Computed values

1. RhSn (space group Pnma), (102) surface: r2SCAN meta-GGA work function 4.44 eV
2. AlIrTa (space group Cmcm, orthorhombic), (101) face: r2SCAN meta-GGA work function 4.65 eV
3. Pt2GeTe (space group Pmc21, orthorhombic), (010) face: r²SCAN+rVV10 work function 4.66 eV
4. Pt7HoGe2 (space group I4/mmm, tetragonal), (114) face: r2SCAN meta-GGA work function 4.81 eV
5. Fe2CoIr (space group Fm-3m), (331) surface: r2SCAN meta-GGA work function 4.54 eV
6. MnGaSi (space group I4/mmm), (001) surface, no spin: r2SCAN meta-GGA work function 3.54 eV
7. Sn4As (space group R-3m, rhombohedral), (01-15) face: r2SCAN meta-GGA work function 4.18 eV
8. ScNa4As (space group I4/mmm, tetragonal), (112) face: r2SCAN meta-GGA work function 2.88 eV
9. Y2MoRu3 (space group R-3m), (01-12) surface: r2SCAN meta-GGA work function 3.63 eV
10. Sc4SbTeBr4 (space group P2/m, monoclinic), (001) face: r2SCAN meta-GGA work function 3.70 eV
11. Ti4GeN3 (space group P63/mmc, hexagonal), (10-10) face: r²SCAN+rVV10 work function 3.19 eV
12. ZnPd3 (space group P4/mmm, tetragonal), (103) face: DFT-LDA work function 5.27 eV
13. HfB (space group R-3m), (01-18) surface: r2SCAN meta-GGA work function 3.74 eV
14. Pd4Ba5S (space group Immm, orthorhombic), (010) face: r2SCAN meta-GGA work function 2.03 eV
15. Cd3Mg (space group Pm-3m, cubic), (110) face: r2SCAN meta-GGA work function 3.99 eV
16. O3-lithium titanium disulfide, (10-11) face: r2SCAN meta-GGA work function 3.92 eV
17. Sn4Cu6Si6P12S (space group I-43m, cubic), (110) face: r2SCAN meta-GGA work function 4.95 eV
18. Cr2CdTe3 (space group I-4m2, tetragonal), (116) face: r²SCAN+rVV10 work function 4.93 eV
19. Li3Mn3Sn2 (space group C2/m), (001) surface: r2SCAN meta-GGA work function 2.67 eV
20. orthorhombic CaVO3 (space group Pnma), (120) surface: r2SCAN meta-GGA work function 4.13 eV
21. GaAu2Rb (space group Pmna, orthorhombic), (001) face: r2SCAN meta-GGA work function 2.86 eV
22. AgBr2 (space group P4/nmm, tetragonal), (111) face: r²SCAN+rVV10 work function 6.22 eV
23. PdMgAs (space group I4/mmm, tetragonal), (103) face: r2SCAN meta-GGA work function 4.08 eV
24. Bi5Y6Te7 (space group C222, orthorhombic), (001) face: r²SCAN+rVV10 work function 5.19 eV